Simulation summary

- a bilayer of α-In2Se3-type Ga2Te3 (fourfold side down) midway between AbBcA BcCaB and AbBcA CaAbC stacking, sites lettered from the bottom, anions in capitals: optB86b-vdW (remark: not checked against measurements; rough, as the gap is nearly or fully closed; a layer's own planes slip at some shifts, so it may keep its form only by symmetry; sensitive to the choice of valence shells) relative energy with respect to AbBcA BcCaB stacking 20.84 meV per unit cell, interlayer separation measured between the facing planes of atoms 3.296 angstrom